## cubic Y₂O₃ in Ia3̄, Cu_{Y}, on the Y site with 6 O neighbours at a mean 2.28 Å, net spin 1 μB at charge +1 and 2 μB at charge 0, in a metastable form at charge 0
r²SCAN results
remark: a lower electronic state was found; such energies were too low in their lab check
vertical emission energy if radiative (electron capture at charge +1): 2.95 eV

## the gas-phase dissociative ionization e⁻ + SbMe2(OSiMe3) → SbMe(OSiMe3) + CH3⁺ + 2 e⁻
B2GP-PLYP-D3(BJ)//ωB97X-D3(BJ) results
remark: not checked against measurements
thermochemical threshold energy at 0 K: 12.24 eV

## gas-phase dissociative ionization e⁻ + ScH(NMe2)2 → Sc(NMe2)2⁺ + H + 2 e⁻
ωB97M-V//ωB97X-D3(BJ) results
remark: not checked against measurements
thermochemical threshold energy at 0 K: 8.54 eV

## a-InGaZnO₄ with 6.9 surface OH sites per nm², band of the antisymmetric Mo-O stretch of O bonded to Mo (one mode per cell) at the reacting site before the step O-MoO2Cl* + H2O → O-MoO2(OH)* + HCl (earlier: MoO2Cl2 binds at O-H and loses Cl as HCl), 1.2 nm² cell
PBEsol results
remark: not checked against measurements; one small patch, and a learned potential made the glass
infrared intensity (per cell, field normal to the surface): 24 km/mol

## WC in P6̄m2, Ga_{W}, rich limits set by the pure elements or spontaneous vacancies, ignoring other compounds
optB86b-vdW on r2SCAN geometries results
remark: not checked against measurements
solution energy (W-rich, Ga from bulk Ga): 4.79 eV
solution energy (C-rich, Ga from bulk Ga): 4.30 eV

## a-In–Ga–Zn–O with cation ratio In:Ga:Zn = 3:2:1, In atom (bonded to 5 O; 3.73 Å from the defect) at an O vacancy holding one H (charge +1; as H on metal; the missing O was bonded to 1 In and 2 Ga; nearest metals Ga at 1.7 Å, Ga at 2.1 Å, In at 2.5 Å, Ga at 3.0 Å and Zn at 3.6 Å)
HSE06 on r2SCAN geometries results
remark: such values missed their lab check, which had only other elements; a learned potential made the glass; the sign means little, as η is near 1
quadrupole coupling C_Q of ¹¹⁵In: -162 MHz

## zinc-blende GeSi, Au_{Ge}
DD-RSH-CAM results
remark: unreliable, as a larger cell changes the relaxation energy greatly
relaxation energy (electron capture at charge 0): 0.18 eV

## β-phase Ga₂O₃ (010) facet with a hydroxyl layer of 5.8 terminally bound and 5.8 bridge-bonded OH per nm², reacted MoF6 (split into F5MoO (with O from the slab, on Ga) and F (on Ga)), coverage 0.73 per nm²
r2SCAN on r2SCAN+rVV10 geometries results
remark: other products may be lower
shift of the vacuum level by the adsorbate (relative to the adsorbate-free surface): 0.98 eV

## ZnF₂(110) surface, ligand transfer F* + Zn(CH3)2 → CH3* + ZnF(CH3), which hands CH3 to a top Zn atom (originally bonded to 5 F), 1.65 nm² cell
transition-state theory on rev-vdW-DF2//r2SCAN+rVV10 results
remark: r2SCAN+rVV10 missed its lab check on barriers; the products lie above the transition state
log10 of the rate of crossing the barrier in s⁻¹ (from the gas at 1 Torr, per free site, 250 °C): 4.6
log10 of the rate of crossing the barrier in s⁻¹ (from the gas at 1 Torr, per free site, 350 °C): 4.1
log10 of the rate constant of crossing the barrier in s⁻¹ (from the adsorbed state, 150 °C): 10.1
log10 of the rate constant of crossing the barrier in s⁻¹ (from the adsorbed state, 250 °C): 10.5
log10 of the rate constant of crossing the barrier in s⁻¹ (from the adsorbed state, 350 °C): 10.7

## t-ZrO₂ (space group P42/nmc) with 1.56% of the anion sites occupied by S, stress-free, Zr32O63S cell
r²SCAN results
remark: the same calculation in r2SCAN+rVV10 missed its lab check; the tetragonal cell is distorted, and is tetragonal only on average; functionals disagree widely
mean static permittivity (at fixed strain): 43.9
lowest principal static permittivity (at fixed strain): 19.2
middle principal static permittivity (at fixed strain): 53.9
highest principal static permittivity (at fixed strain): 58.7

## NbI₅ on Si-precovered (13.7 nm⁻²), Si-terminated NbSi₂(101̄2), 1.53 nm² cell
rev-vdW-DF2 results
remark: this method missed its lab check on clean surfaces; the surface itself rearranges; the layer has a lower arrangement that the search missed
adsorption energy (negative if bound): -2.71 eV

## CoCl on Co/Si-terminated CoSi(100) with 3.4 preadsorbed N(CH₃)₂ per nm², 1.17 nm² cell
r2SCAN+rVV10//rev-vdW-DF2 results
remark: the same calculation in rev-vdW-DF2 missed its lab check on clean surfaces; the energy of spin polarization is rev-vdW-DF2's; the slab's lower magnetic state isn't used
change in adsorption energy from the clean surface (positive if weaker): -0.46 eV

## shorted capacitor of wurtzite Al0.67Sc0.33N (0001) on Mo(110) and under Ti-ended TiN(111), 8 cation planes thick, ordered alloy with zigzag chains of the rarer cation, bcc Mo and rock-salt TiN strained to fit the film, abrupt single-domain model
TASK on r2SCAN+rVV10 geometries results
remark: not checked against measurements; the top electrode is strained by up to 5.6%; such voltages were far off in lab checks, mostly with the wrong sign
built-in voltage (top electron barrier minus bottom, at zero displacement field): -0.09 V

## Al₃Cu₂ in P3̄m1, (Cᵢ + Va_{Al}) complex, vacancy on the 1a Al site
PBEsol results
remark: not checked against measurements; a lower pair with a displaced host atom isn't counted; only metastable, as the same atoms are lower as a pair
formation energy relative to that of C's most stable site (extreme Cu-rich limit, where a native defect costs no energy): 1.88 eV
formation energy relative to that of C's most stable site (extreme Al-rich limit, where a native defect costs no energy): 2.53 eV
formation energy relative to that of C's most stable site (chemical potentials midway between their two extremes): 2.20 eV

## bixbyite In₂O₃, Ir_{In}, on the In site with 6 O neighbours at a mean 2.18 Å, net spin 2 μB at charge +2 and 1 μB at charge +1
r2SCAN + one-dimensional multiphonon theory with HSE06 coupling results
remark: from an extrapolated curve; other routes probably dominate; such values missed their lab check badly, and real capture can be far faster
direct multiphonon capture cross-section at 300 K (electron capture at charge +2): 8.8e-15 cm²

## the reaction MoH2(EtCp)2* + O* → MoH2(cyclo[C(CHCH3)CHCHCHCH])(EtCp)* + OH* on Mo(110) precovered with 9.1 O per nm², 1.75 nm² cell
r2SCAN+rVV10//rev-vdW-DF2 results
remark: the same calculation in rev-vdW-DF2 missed its lab check on clean surfaces' barriers; the clean surface's cell may differ in width
energy of the transition state less that on the clean surface, both relative to the gas: 1.63 eV

## Si dangling-bond defect of the N_2O≡Si type near the interface of Si₄O₅N₂ on Si(001), 1.9 Å into the amorphous Si4O5N2 from interface 1, total charge 0, reaction: Si-Cl + H2O → Si-OH + HCl
HISS results
remark: one path at one site in one model; not checked against measurements
energy of the initial state relative to the neutral passivated site alone and H2O in the gas: -0.21 eV
energy of the final state relative to the neutral passivated site alone and H2O in the gas: -0.61 eV

## elementary step BH₃* → BH₂* + H* on the Ru(0001) surface precovered by 3.1 Me-amd nm⁻², 1.59 nm² cell, Me-amd: N,N'-dimethylacetamidinate
harmonic transition-state theory on optB88-vdW//rev-vdW-DF2 results
remark: the same calculation in rev-vdW-DF2 missed its lab check on clean surfaces' barriers; any barrier to entering the layer is left out
log10 of the reaction probability per collision from the gas (300 °C, if the layer doesn't block it): 0.0

## gaseous Fe(C4H6)(CO)2, name: (butadiene)dicarbonyliron
binary-encounter-Bethe (BEB) theory on G0W0 levels//ωB97X-D3(BJ) results
remark: not checked against measurements; a ground state's spin is unsure
electron-impact ionization rate coefficient (Maxwellian electrons, kT = 2 eV): 8.6e-16 m³/s
electron-impact ionization rate coefficient (Maxwellian electrons, kT = 3 eV): 5.2e-15 m³/s
electron-impact ionization rate coefficient (Maxwellian electrons, kT = 5 eV): 2.8e-14 m³/s
electron-impact ionization rate coefficient (Maxwellian electrons, kT = 10 eV): 1.4e-13 m³/s

## AlN(0001) with its top Al layer fully capped by NH₂ and NH₃ in a 3:1 ratio, Al atom (bonded to 3 C, and to N of the surface) of intact adsorbed AlEt3, coverage 1.00 per nm²
PBEsol ΔSCF on r2SCAN+rVV10 geometries results
remark: its lab check passed, but had no case like this; the slab has an unscreened polarization field; the slab's own field lowers the top's lines by roughly 0.55 eV against the substrate's; its calibration, in a metal, may not carry over
core-level Al 2p3/2 binding energy (from the vacuum level of the adsorbate-free surface, calibrated to one measured line): 76.06 eV

## reaction H2* → 2 H* on Al/Co-terminated CoAl(110) precovered with 14.3 Al per nm², 0.91 nm² cell
rev-vdW-DF2 results
remark: this method missed its lab check on clean surfaces' barriers
reverse activation barrier from the separately adsorbed products: 1.51 eV
energy of the transition state relative to the gas-phase reactant: 0.61 eV

## cubic zinc-blende GaN with 8.33% of the cations substituted by Sr and 8.33% by Ge, stress-free, one quasi-random Ga40Sr4Ge4N48 cell
PBEsol results
remark: not checked against measurements
energy relative to the wurtzite phase: 2.6 meV per formula unit

## Te-doped InN (P63mc, 6.25% of N sites substituted, 2.0×10²¹ cm⁻³), periodic array of neutral dopants, at the undoped r2SCAN lattice, no spin-orbit coupling
r²SCAN results
remark: not checked against measurements
shift of the valence band edge on doping (aligned at the host's cores): 0.172 eV
spectral weight kept by the valence band edge: 61 %
share of the valence band edge on Te: 25 %

## interstitial H in amorphous In-W-Zn-O with an In:W:Zn atomic ratio of 3:1:2, mean over samples, Fermi level at the conduction band minimum, against ½H2
DD-PBE0 results
remark: a learned potential made the glass; not checked against measurements; single trapped electrons weren't searched, and may be lower in hybrids
formation energy at the most stable site (charge +1): -0.33 eV
formation energy at the most stable site (charge -1, counting only the hydride at -1): -0.31 eV